DFT results

According to r²SCAN, an O atom (of a hydroxyl; neighbours Ga at 1.93 Å (which has 4 O), Zn at 2.18 Å (4 O); H at 0.975 Å; 0.98 Å from the defect) at interstitial H (charge +1; as a hydroxyl; nearest metals Ga at 2.4 Å, Zn at 2.5 Å, Zn at 2.7 Å, Zn at 2.7 Å and Zn at 3.2 Å) in reduced-density amorphous InGaZnO4 (ρ = 4.75 g cm⁻³) (remark: not checked against measurements; a learned potential made the glass; without the cell's charged background, about 0.2 eV higher per unit of positive charge; with the core hole its sign may differ) has an initial-state chemical shift of the O 1s binding energy from its mean in the defect-free film of 0.96 eV and an initial-state O 1s core-level shift (CLS) from the same atom's binding energy in the pristine structure of 1.10 eV.